Simulation summary

At the r²SCAN level, tetragonal Hf₃Te₂ (I4/mmm, No. 139) shows a room-temperature resistivity of 61.0 μΩ cm. According to r²SCAN, cubic Ru₃Ta (Pm3̄m, No. 221) has a room-temperature resistivity of 13.0 μΩ cm. At the PBEsol+SOC level, rhombohedral IrCa₂Si (R3m, No. 160) shows a room-temperature resistivity of 42.0 μΩ cm. According to r²SCAN, hexagonal InRhPr (P6̄2m, No. 189) has a room-temperature resistivity of 71.0 μΩ cm. In experiments on Ta2C (P-3m1), the resistivity is 49 μΩ cm (293 K). At the r²SCAN level, anti-CdI2-type Ta₂C shows a room-temperature resistivity of 14.0 μΩ cm. According to PBEsol+SOC, rhombohedral Zr₂NaAsTe₂ (R3̄m, No. 166) has a room-temperature resistivity of 83.0 μΩ cm. At the r²SCAN level, cubic InRuNb₆ (Pm3̄, No. 200) shows a room-temperature resistivity of 58.0 μΩ cm. According to r²SCAN, orthorhombic Nb₂BN (Cmcm, No. 63) has a room-temperature resistivity of 24.0 μΩ cm. At the PBEsol level, CaCu5-type Fe₅Y (P6/mmm, No. 191) shows a room-temperature resistivity of 17.0 μΩ cm. At the PBEsol+SOC level, Mg3RhAu2In3 (P-62m) shows a room-temperature resistivity of 18.0 μΩ cm. At the r²SCAN level, LaPd (Cmcm) shows a room-temperature resistivity of 23.0 μΩ cm. At the r²SCAN level, cubic GaRhV₆ (Pm3̄, No. 200) shows a room-temperature resistivity of 97.0 μΩ cm. At the r²SCAN level, LaPdPb (P-62m) shows a room-temperature resistivity of 53.0 μΩ cm. According to r²SCAN, tetragonal InAu₂Y₂ (P4/mbm, No. 127) has a room-temperature resistivity of 43.0 μΩ cm. At the PBEsol level, hexagonal Ti₁₅Si₉C (P6₃mc, No. 186) shows a room-temperature resistivity of 88.0 μΩ cm. At the r²SCAN level, TbGa3 (P63/mmc) shows a room-temperature resistivity of 20.0 μΩ cm. According to r²SCAN, tetragonal Pd₄Mo (I4/m, No. 87) has a room-temperature resistivity of 25.0 μΩ cm. According to PBEsol, cubic Co₄Fe₃Mn (Im3̄m, No. 229) has a room-temperature resistivity of 4.1 μΩ cm. At the r²SCAN level, α-Bi₂Pd (C2/m, No. 12) shows a room-temperature resistivity of 29.0 μΩ cm. According to r²SCAN, SnHf₂C MAX phase has a room-temperature resistivity of 15.0 μΩ cm. According to r²SCAN, NiCuSb2 (P-3m1) has a room-temperature resistivity of 9.2 μΩ cm. According to PBEsol+SOC, tetragonal CuLaSb₂ (P4/nmm, No. 129) has a room-temperature resistivity of 28.0 μΩ cm. At the r²SCAN level, tetragonal ZnAu₃Sr₂Ge₄ (P4̄m2, No. 115) shows a room-temperature resistivity of 31.0 μΩ cm. According to PBEsol, hexagonal Fe₆ZrGe₆ (P6/mmm, No. 191) has a room-temperature resistivity of 130.0 μΩ cm.